When CsLiO₄Te [F4̄3m, #216] is calculated with AM05, the wavenumber of the lowest-lying optical phonon at the Brillouin zone centre (negative if imaginary) is -97.34 1/cm, the average ε∞ is 2.445, the long-wavelength index of refraction (isotropic average) is 1.564 and the birefringence (ne − no) is 0.000.
We ran PET-MAD-S 1.6 (machine-learned potential) on Ta3Mo3Al2C4 [P3m1] and found that its E_f is -0.3 eV atom⁻¹.